When ordered Sb$_{2}$S$_{0.5}$Te$_{2.5}$ (C2/m) is calculated with N12-SX, the calculated bandgap energy is 0.31 eV.

We ran HSE on copper on the boron site in c-boron phosphide (6.25% Cu doping) (remark: doubtful) and found that its total spin magnetic moment of the cell is 0.250 μ_B and its largest on-site spin moment is 0.035 μ_B.

When the Y$_{5}$Bi$_{4}$Se (110) surface (I4/m) (6.9 Å film) is calculated with GGA-PBEsol, the workfunction is 3.88 eV.

When Ag substituting for Mo in MoAl5 (R-3c) (25% Ag) is calculated with GGA-PBEsol, the density of states within about 0.4 eV of the Fermi energy is 0.386 states/eV per atom.

We ran HSE on Ge substituting for Ga in Hf5Ga (Cmmm) (1 in 6) and found that its density of states within about 0.4 eV of the Fermi energy is 0.773 states/eV per atom.

When Sr$_{2}$Zn$_{2}$HgAl (P-6m2) is calculated with SG4 (remark: doubtful: the cell and its end members may not have kept one structure), the E$_{mix}$ (ref. Sr$_{2}$Zn$_{3}$Al and Sr$_{2}$Hg$_{3}$Al, both P-6m2) is -6.524 meV per atom.

When ordered Rb$_{0.5}$K$_{2.5}$P (P3m1) is calculated with GGA-PBEsol, the V/N is 35.0 A^3/atom.

We ran HSE on a neutral Bi monovacancy ($\mathrm{V_{Bi}}$) in CsNa$_{2}$Bi (P-3m1) (32-atom cell, from the pure elements) (remark: doubtful: it includes the strain energy of another functional's geometry) and found that its ΔE$_{f}$ is 2.52 eV.

When Cd$_{4}$ZnSeTe$_{4}$ (I-4m2) is calculated with HSE, the a-axis length is 4.523 Å, the c-axis lattice parameter is 31.98 Å, the mass density is 5.605 g/cm3, the mean nearest-neighbour distance is 2.744 Å and the minimum distance between any two atoms is 2.691 Å.

When ScIn3S6 (P21/m) is calculated with HSE, the ΔE$_{f}$ is -0.96 eV/atom.

When the Ru$_{2}$Co$_{3}$ (110) surface (Immm) (8.4 Å film) is calculated with r²SCAN, the mean nearest-neighbour distance is 2.451 Å, the film thickness (nucleus to nucleus) is 6.326 Å and the minimum distance between any two atoms is 2.384 Å.

When Ta$_{5}$Mo$_{4}$Ni (P4/mmm) is calculated with MACE-MPA-0 (machine-learned potential), the ΔE$_{f}$ is -0.18 eV/atom.

We ran HSE on the ordered Hf$_{0.25}$Zr$_{0.75}$N (110) surface (P4/mmm) (11.4 Å film) and found that its calculated bandgap energy is 0.00 eV.

When the ZrCo$_{2}$As$_{2}$ (100) surface (P4/nmm) (7.9 Å film) is calculated with GGA-PBEsol, the density of states within about 0.2 eV of the Fermi energy is 0.847 states/eV per atom, the degree of spin polarisation around E$_{F}$ is -2.79 % and the largest on-site spin moment is 0.206 μ_B.

We ran r²SCAN on the trirutile NiTa$_{2}$O$_{6}$ (001) surface (9.0 Å film) and found that its magnetic moment is 0.22 μB per atom.

When Sc$_{4}$CuAg$_{3}$O$_{8}$ (Imm2) is calculated with SevenNet-0 (machine-learned potential), the V/N is 13.9 A^3/atom.